Simulation summary

Compound & Symmetry & System & Theory & Result \\
\hline
CsSc4Se4S2 & P2/m & - & r2SCAN & surface energy of the most stable facet and termination 0.19 J m⁻²; work function ϕ of the energetically favoured termination of the easiest-to-form crystal face 0.96 eV \\
La$_5$CoGa$_2$ & Pbam, no. 55 & - & r2SCAN & surface energy of the most stable facet and termination 0.67 J m⁻²; work function ϕ of the energetically favoured termination of the easiest-to-form crystal face 2.76 eV \\
RaSc$_2$Os & P4/nmm, no. 129 & - & r2SCAN & surface energy of the most stable facet and termination 0.28 J m⁻² \\
KZr6Se8 & P-3 & - & r2SCAN & surface energy of the most stable facet and termination 0.40 J m⁻² \\
LaAg$_7$Al$_5$ & Imm2, no. 44 & - & r2SCAN & surface energy of the most stable facet and termination 0.72 J m⁻²; work function ϕ of the energetically favoured termination of the easiest-to-form crystal face 4.11 eV; top-view Al coverage of the most stable facet 59 % \\
K$_3$Y$_{15}$Sn$_4$Se$_{14}$ & P$\bar{1}$, no. 2 & - & r2SCAN & surface energy of the most stable facet and termination 0.34 J m⁻² \\
CsLiPt$_8$Cd$_2$In$_{13}$ & P$\bar{4}$m2, no. 115 & - & r2SCAN+rVV10 & surface energy of the most stable facet and termination 0.17 J m⁻² \\
Mn$_4$AlB$_5$ & Cmcm, no. 63 & element: Al & r2SCAN & surface energy of the most stable facet and termination 1.57 J m⁻²; work function ϕ of the energetically favoured termination of the easiest-to-form crystal face 3.90 eV; top-view Al coverage of the most stable facet 88 % \\
SrSc$_7$As$_4$S$_4$ & Cmmm, no. 65 & - & r2SCAN & surface energy of the most stable facet and termination 0.54 J m⁻²; work function ϕ of the energetically favoured termination of the easiest-to-form crystal face 1.73 eV \\
Ba$_2$LaSc$_2$O$_6$ & I4/mmm, no. 139 & - & r2SCAN & surface energy of the most stable facet and termination 0.49 J m⁻² \\
LaW$_2$Si$_2$C & P4/mmm, no. 123 & - & r2SCAN & surface energy of the most stable facet and termination 0.75 J m⁻²; work function ϕ of the energetically favoured termination of the easiest-to-form crystal face 2.40 eV \\
CaHf$_2$N$_3$ & P6$_3$/mmc, no. 194 & - & r2SCAN+rVV10 & surface energy of the most stable facet and termination 1.79 J m⁻²; work function ϕ of the energetically favoured termination of the easiest-to-form crystal face 3.50 eV \\
Na2Ti2As2O & I4/mmm & - & r2SCAN & surface energy of the most stable facet and termination 0.28 J m⁻² \\
Y$_8$Si$_5$ & I4/mcm, no. 140 & element: Si & r2SCAN & surface energy of the most stable facet and termination 1.01 J m⁻² \\
Cs$_2$Zr$_9$Ru$_{12}$Al$_5$Sb$_2$ & P$\bar{4}$m2, no. 115 & - & PBEsol & surface energy of the most stable facet and termination 0.04 J m⁻²; work function ϕ of the energetically favoured termination of the easiest-to-form crystal face 1.22 eV \\
Sm$_3$Si$_2$B$_{12}$ & Cmmm, no. 65 & element: Si & r2SCAN & surface energy of the most stable facet and termination 1.22 J m⁻²; work function ϕ of the energetically favoured termination of the easiest-to-form crystal face 2.66 eV; top-view Si coverage of the most stable facet 60 % \\
SrCa$_3$Y$_2$Hf$_8$Cu$_3$Te$_6$ & I4/mmm, no. 139 & - & r2SCAN & surface energy of the most stable facet and termination 0.34 J m⁻²; work function ϕ of the energetically favoured termination of the easiest-to-form crystal face 2.96 eV \\
TiTa11WSi3B14 & Pmmn & element: Si & r2SCAN & surface energy of the most stable facet and termination 2.54 J m⁻²; work function ϕ of the energetically favoured termination of the easiest-to-form crystal face 5.01 eV; top-view Si coverage of the most stable facet 87 % \\
YHf$_3$N$_4$ & P6$_3$/mmc, no. 194 & - & r2SCAN & surface energy of the most stable facet and termination 2.15 J m⁻²; work function ϕ of the energetically favoured termination of the easiest-to-form crystal face 3.61 eV \\
BaLa$_7$As$_6$SeS & Pmmm, no. 47 & - & r2SCAN+rVV10 & surface energy of the most stable facet and termination 0.44 J m⁻²; work function ϕ of the energetically favoured termination of the easiest-to-form crystal face 1.35 eV \\
La2MgPd2 & P4/mbm & - & r2SCAN+rVV10 & surface energy of the most stable facet and termination 0.97 J m⁻² \\
Cs$_2$Ba$_4$Sc$_{20}$Hf$_2$Ge$_6$N$_{17}$ & I4/mmm, no. 139 & - & r2SCAN & surface energy of the most stable facet and termination 0.05 J m⁻²; work function ϕ of the energetically favoured termination of the easiest-to-form crystal face 0.95 eV \\
Sc$_2$CF & I4$_1$/amd, no. 141 & - & PBEsol & surface energy of the most stable facet and termination 0.76 J m⁻² \\
Ba$_2$Sc$_{12}$Pd$_{10}$CuSb$_{12}$S$_2$ & P$\bar{4}$m2, no. 115 & - & r2SCAN & surface energy of the most stable facet and termination 0.27 J m⁻²; work function ϕ of the energetically favoured termination of the easiest-to-form crystal face 1.45 eV \\